Calculated properties

According to DFT (r2SCAN), Hf4N (Cmmm, orthorhombic) has a density of electronic states g(E) within roughly 0.4 eV on either side of the Fermi level of 0.509 states/eV per atom. At the r2SCAN+D3(BJ) level, Zn3Au2 (11-20) (P-3m1, trigonal) (8.6 Å film) shows an E_vac − EF of 4.6 eV. At the DFT (r2SCAN) level, InCo (P6/mmm, hexagonal) shows a lattice constant a of 5.207 Å, a c of 4.530 Å, a density of 8.138 g/cm^3, a mean nearest-neighbour distance of 2.642 Å and a shortest nearest-neighbor distance of 2.603 Å. At the MACE-MPA-0 (machine-learned potential) level, GaCoFe4 (Cm, monoclinic) shows an E_form of -0.1 eV per atom. At the rSCAN level, a slab model of the (010) surface of CrMo (about 11 Å thick ({110} on the underlying cubic axes)) shows an E_vac − EF of 4.7 eV. At the r2SCAN+D3(BJ) level, a neutral F vacancy in Au4FBr3 (Cmm2) (32-atom cell) shows a theoretical largest energy gap near the Fermi level of 1.122 eV and a theoretical HOMO-LUMO energy gap ΔEHL of 0.000 eV. According to DFT (r2SCAN), a neutral Te vacancy defect in NaRb5O2Te (P4/mmm, tetragonal) (36-atom cell) has a maximum local spin moment of 0.009 μB. At the DFT-PBEsol level, the (010) surface of MgGa2GeO6 (C2/c) (10.4 Å film) shows a CBM depth below vacuum of 5.6 eV. According to r2SCAN+rVV10, titanium orthosilicate (P63mc, hexagonal) has an electron effective mass m* of 2.92 mₑ. According to DFT-PBEsol, a neutral O vacancy defect (4-fold site) in Hf2GaRbO6 (P4/mmm, tetragonal) (30-atom cell, from the pure elements) has an energy of formation of 1.9 eV. According to SG4, a (100) film of Sc4GeS3 (about 8 Å thick) has a theoretical bandgap of 0.0 eV. According to HSE12s, Al4Ni2MoNb (P-4m2, tetragonal) has a density of electronic states g(E) within roughly 0.4 eV on either side of the Fermi level of 0.640 states/eV per atom.